Calculated properties

transition-state theory on rev-vdW-DF2//r2SCAN+rVV10 gives the reaction [C6H5N]H* + Mo(NMe2)4 → [C6H5N]Mo(NMe2)3* + HNMe2 (Mo(NMe2)4 = tetrakis(dimethylamido)molybdenum) at a full inhibitor layer of aniline (bound by aniline + OH* → C6H6N* + H2O; 4.5 per nm²), less one molecule per cell, on non-crystalline Al₂O₃ with 7.2 surface OH groups per square nanometer (supercell area 1.11 nm², p_gas = 10 Pa) (remark: not checked against measurements; an unconfirmed saddle; its electronic state is in doubt; one patch of a glass that a learned potential made; the slab has a lower form; with estimated vibrations) an Ea(from adsorbed state, 250 °C) in the Arrhenius rate law of 2.52 eV, a decadic logarithm of the rate coefficient in s⁻¹ for reaction out of the adsorbed state at 250 °C of -14.8, a log kb (base 10, backward reaction, s⁻¹) at 250 °C of 9.2 and a decadic logarithm of the reaction probability per incident molecule at 250 °C of -28.7.